- calcium titanium oxide (Ca2Ti3O8) (C2/m): r²SCAN+rVV10 crystallographic density D_x 3.69 g/cm3, formation energy ΔE_cp relative to the most competing phases 19 meV atom⁻¹, cohesive energy E_c 6.69 eV per atom
- PbLaCuSe3 (Pnma): HSE calculated smallest valence-to-conduction band separation at the same k-point 1.72 eV, calculated electronic band gap E_g with SOC included 1.39 eV, crystallographic density D_x 7.12 g/cm3, formation energy ΔE_cp relative to the most competing phases 23 meV atom⁻¹
- platinum titanium oxide (Pt2TiO6) (P2_12_12): r²SCAN+U bulk modulus K 229 GPa
- O4 Sb1 Sc1 (I4_1md), temperature: 300: Boltzmann equation in r²SCAN average κ_L (r2SCAN, 300 K) 19.6 W/(m·K), lattice thermal conductivity along the least conductive direction at 300 K (BTE, r2SCAN) 18.40 W/(m·K), ratio of maximum to minimum directional lattice thermal conductivity at 300 K from the Boltzmann transport equation with the r2SCAN functional 1.20, mean ratio of phonon line width to phonon frequency at 300 K (DFT-BTE, r2SCAN) 1.09 %, Wigner coherence term as a fraction of the total lattice thermal conductivity at 300 K (r2SCAN, Boltzmann transport) 2.04 %
- nickel palladium sulfide (Ni5PdS4) (C2): r²SCAN crystallographic density D_x 6.34 g/cm3, formation energy ΔE_cp relative to the most competing phases 39 meV atom⁻¹, cohesive energy E_c 4.28 eV per atom, density of states at the Fermi level 0.39 per eV per atom
- zinc beryllium telluride (Zn2BeTe3) (Cc), (22-1)-oriented surface: r²SCAN surface energy per unit area 0.5 J m⁻²
- Cu32 Ga1 Ge3 Li16 Si12 (Im-3m), wavelength: 633, thickness: 10: PBEsol, for the best-conducting or the mean polarisation lowest plasmon energy for the most conductive or the average polarisation 2.02 eV
- strontium nickel fluoride (SrNi2F6) (P-31m): harmonic phonons (r²SCAN+U, with PBEsol+U's Born charges) lowest optical phonon frequency at Γ from r2SCAN+U (negative if imaginary) 104 1/cm, max. phonon frequency at q = 0 (r2SCAN+U, without NAC) 465 1/cm, r2SCAN+U frequency of the lowest cell-doubling zone-boundary phonon (imaginary modes listed as negative) 37 1/cm, wavenumber of the largest imaginary mode at the r²SCAN+U level (written as negative, 0 if absent) 0 1/cm, maximum phonon frequency (r2SCAN+U) 497 1/cm, centroid of the r2SCAN+U phonon DOS 260 1/cm
- Al2 Ge1 N4 Zn1 (I-4), temperature: 600, doping: 21: scattering in proportion to the density of states in r²SCAN with spin-orbit coupling p-type Seebeck coefficient S (p = 10²¹ cm⁻³, T = 600 K, τ⁻¹ ∝ DOS) 180 μV/K
- YBiTe3 (R-3m), temperature: 600, bands: hse06, carriers: holes, doping: 19: AMSET without the carriers' screening of phonons (r²SCAN's bands fitted to HSE06's, without spin-orbit coupling) hole mobility at 600 K (AMSET) 4 cm²/Vs, hole drift mobility along the second-best axis at T = 600 K from AMSET 6 cm²/Vs, relative contribution of polar optical phonons to hole scattering in the pure crystal at 600 K 92 %, polar optical phonon scattering rate of holes in the pure crystal at 600 K 257.7 per ps, μ_h (p = 10¹⁹ cm⁻³, 600 K, AMSET) 4 cm²/Vs, electrical conductivity σ computed with AMSET for 10¹⁹ cm⁻³ hole doping at 600 K 7 S/cm
- intermetallic Gd2Fe3Ni7 (P2/m): GGA-PBEsol mean spin polarization of the phonon-limited electrical conductivity -79 %, highest spin polarisation of the phonon-limited conductivity along any direction 83 %, abs(mean current spin polarization), e–ph scattering only 79 %, minimum eigenvalue of the electron-phonon resistivity tensor ρ_e-ph at 300 K 15.25 micro-ohm cm
- Ce2 O2 Se1 (I4/mmm): r²SCAN crystallographic density D_x 6.55 g/cm3, formation energy ΔE_cp relative to the most competing phases -83 meV atom⁻¹, cohesive energy E_c 6.54 eV per atom